DFT results

Calculations on a surface Ta atom (bonded to 5 N, and to C of the adsorbate; 0.5 Å below the adsorbate-free surface's top heavy atom; one of 2 alike) beside intact adsorbed Ru(EtCp)2 on adsorbate-free cubic-phase TaN(100) with structural distortion (coverage 0.65 per nm²) with r2SCAN ΔSCF on r2SCAN+rVV10 geometries (remark: its lab check passed, but had no case like this; the thin slab distorts; the surface is metastable, as it has a lower form; a lower magnetic state wasn't used; partly dissociated, with a bond stretched by over 18%; the slab is probably too thin, so it may be 0.4 eV off; a bond of the surface opens) yield a Ta 4f7/2 core-level shift with respect to the substrate line of -0.08 eV, an initial-state Ta 4f7/2 chemical shift referenced to the substrate signal of -0.14 eV and a screening component of the substrate-referenced tantalum 4f7/2 binding-energy shift of 0.06 eV.